LDA run on WPI (P-6m2), at 1 GPa finished: volume = 19.0 A^3/atom
SevenNet-l3i5 (machine-learned potential) run on Cd1 Mn1 Se1 Te1 (Cm) finished: VRH shear modulus G = 11.53 GPa, Young's modulus (Voigt–Reuss–Hill average) = 31.70 GPa
PBE run on Al1 In1 O3 (Pm-3m), lattice fixed to that of YAlO3 finished: bulk elastic modulus = 180 GPa
PBE+D3(BJ) run on ordered Ti0.5Zr0.5SSe (P3m1) finished: volume = 21.2 A^3/atom
PBEsol run on alpha-Zr, 2 GPa finished: volumetric strain = -1.950 %
SevenNet-l3i5 (machine-learned potential) run on Co9 Ta2 Ti1 (P-3m1), under uniaxial strain of +1.2% in the [0001] direction finished: strain energy = 1.298 meV/atom, uniaxial stress (tension positive) = 2.851 GPa
SevenNet-l3i5 (machine-learned potential) run on O5 Sn2 Zn3 (Imm2) finished: formation enthalpy = -1.32 eV/atom
PBEsol run on wurtzite GaN (P63mc), under uniaxial strain of -0.5% in the [0001] direction (remark: doubtful) finished: uniaxial stress (tension positive) = -1.572 GPa
r²SCAN+rVV10 run on B2 MgSc, under uniaxial strain of -2% in the [110] direction finished: volume = 22.9 A^3/atom
r²SCAN run on Ba1 Nb2 O6 Pb1 (P4/mmm), 10 GPa finished: calculated E_gap = 0.00 eV
PBE run on Co2InSb (P21) (remark: doubtful) finished: near-Fermi-level density of states (DOS, window half-width ≈ 0.2 eV) = 0.944 states/eV per atom
LDA run on CoNiSi2 (Pmn21), +2% biaxial strain in the (001) plane, other dimensions held finished: near-Fermi-level density of states (DOS, window half-width ≈ 0.2 eV) = 0.343 states/eV per atom, strain energy = 13.35 meV/atom, average of the two in-plane principal stresses (tension taken as positive) = 8.901 GPa
r²SCAN run on N2 W1 Zr1 (P4/mmm) finished: near-Fermi-level density of states (DOS, window half-width ≈ 0.2 eV) = 0.489 states/eV per atom, average electron speed at the Fermi level = 6.197 10⁵ m/s
r²SCAN+rVV10 run on ordered KTa0.5Nb0.5O3 (P4/mmm) (remark: doubtful) finished: CBM effective mass = 0.42 m_e
r²SCAN+rVV10 run on Cu2 Ru1 (Fm-3m) (remark: doubtful: it includes the strain energy of another functional's geometry) finished: formation enthalpy = 0.92 eV/atom
r²SCAN run on N7 Ta1 W6 (R-3) (remark: doubtful: it includes the strain energy of another functional's geometry) finished: formation enthalpy = -0.07 eV/atom
PBE+D3(BJ) run on ordered Hf0.5Zr0.5Se1.5Te1.5 (Pm) finished: volume = 25.8 A^3/atom
PET-OMat-S+D3(BJ) (machine-learned potential) run on ordered CdSe0.5Te0.5 (R3m), +1.2% biaxial strain parallel to (0001) finished: volume = 32.1 A^3/atom
PBEsol run on Cd1 Ge1 Pb1 S4 (I-4) finished: reciprocal of the direction-averaged inverse hole effective mass = 0.910 m_e
PBE+U run on Ge2 Mn2 Na2 O7 (P-31m) finished: unit-cell parameter a = 5.324 Å, unit-cell parameter c = 6.836 Å
PBE run on wurtzite BP, +2% (0001) biaxial strain, out-of-plane dimension fixed finished: mean NN distance = 1.993 Å, minimum first-shell coordination distance d_min of P = 1.993 Å, first-shell P bond distance (max.) = 1.995 Å
HSE06+D3(BJ) run on S1 Ta1 Te1 (F-43m), lattice fixed to that of ReSTe finished: calculated E_gap = 0.00 eV
LDA run on zinc-blende AlP (F-43m) finished: formation enthalpy = -0.61 eV/atom [experimental value: formation enthalpy = -166.5 kJ/mol (single crystal, 298 K)]
GFN1-xTB (tight binding) run on WMoS4 (R3m) (remark: doubtful: it relaxed to a cell whose proportions differ from the given one's by over 8%) finished: volume = 17.1 A^3/atom
PBE run on N2 Ta1 W1 (P3m1) finished: near-Fermi-level density of states (DOS, window half-width ≈ 0.2 eV) = 0.784 states/eV per atom, average electron speed at the Fermi level = 2.565 10⁵ m/s
PBE run on F3 Li1 Ta1 (P63/mmc), under uniaxial strain of -1.6% in the [1-100] direction finished: volume = 18.1 A^3/atom
optB88-vdW run on WC-type TaAs, -1.5% biaxial strain parallel to (0001) finished: calculated E_gap = 0.00 eV
PBE+D3 run on beta-NaS, -3% biaxial strain parallel to (11-20) finished: calculated E_gap = 1.24 eV
r²SCAN run on Nb1 S4 Sn1, nanosheet finished: work function = 5.68 eV
PBEsol run on Co2 Rh1 Ru1 (P3m1), -1.5% biaxial strain parallel to (0001) finished: out-of-plane strain normal to (0001) = 1.037 %
PBE+U run on Cr1 F6 K1 Mn1 (Imma) finished: formation enthalpy = -3.05 eV/atom
PET-OMat-S (machine-learned potential) run on As2 In7 P5 (Imm2), Imm2-ordered, unlike-pair fraction 48% finished: formation enthalpy = -0.23 eV/atom